## amorphous InGaZnO4 (cooled at 3 K/ps), Ga atom (bonded to 4 O; 2.53 Å from the defect) at interstitial H (charge -1; as a hydroxyl; nearest metals Ga at 2.4 Å, Zn at 2.5 Å, Ga at 2.5 Å, Zn at 2.7 Å and Zn at 2.8 Å)
r²SCAN results
remark: not checked against measurements; a learned potential made the glass; it may ionize in a larger cell; metals trap two of the electrons, and in HSE06 such forms are almost never as stable as charge +1; includes a lasting rearrangement of the glass; without the cell's charged background, about 0.2 eV higher per unit of positive charge; with the core hole its sign may differ
Ga 1s XPS binding energy shift (initial-state approximation) referenced to the mean of all Ga sites in the defect-free film: -0.48 eV
Ga 1s binding energy shift in the initial-state approximation, relative to the same atom without the defect: -0.22 eV